tetragonal TaCo4Ga3 in I4/mmm by DFT-r2SCAN → magnetisation μ0M 0.32 T, spin polarisation at the Fermi level 11 %
triclinic C6H12CoN8O8 in P-1 by r²SCAN+rVV10 shifted to the HSE06 gap → threshold energy for direct absorption of 1 per micrometer 4.26 eV, calculated absorption threshold measured from the band-gap energy 0.46 eV, threshold energy for direct absorption of 10 per micrometer 4.34 eV, direct optical absorption coefficient α at λ = 589 nm 0.00 per μm, maximum theoretical PV efficiency for a 0.5-micrometer-thick absorber (direct absorption only) 0.0 %
rhombohedral La5Y3S8 in R-3m by DFT-r2SCAN → G 43.2 GPa, modulus of elasticity in tension 111 GPa, Poisson coefficient 0.29, mass per unit volume 5.30 g/cc, bulk modulus (K) 88.8 GPa, universal elastic anisotropy (AU) 2.5
trigonal Cr2Se3S in P3m1 by r²SCAN+rVV10 → splitting between the top valence band and the next same-spin band 0.00 eV
orthorhombic MnNi6Zn2 in Fmmm by DFT-r2SCAN → calculated band-gap energy 0.0 eV
YTaFe in P4/nmm by DFT-r2SCAN → atomic volume 20 A^3/atom
cubic TiIr2Be in Fm-3m by DFT-r2SCAN → atomic volume 13 A^3/atom
rhombohedral Cs3Mn2I8 in R-3m by r²SCAN+U+rVV10 → g(EF) 0.54 per eV per atom